DFT results

bare Cu(111), reaction CoCp(CO)2 → Co(C5H5)(CO)* + CO* (CoCp(CO)2 = dicarbonyl(cyclopentadienyl)cobalt) at a full inhibitor layer of butanethiol (bound by BuSH → C4H9S* + ½ H2; 6.1 per nm²), less one molecule per cell,, 1.48 nm² cell by r²SCAN+rVV10 → reacting Co–C bond distance at the saddle point 3.30 Å, reacting Co–Cu bond distance at the saddle point 2.43 Å, reacting C–Cu bond distance at the saddle point 2.42 Å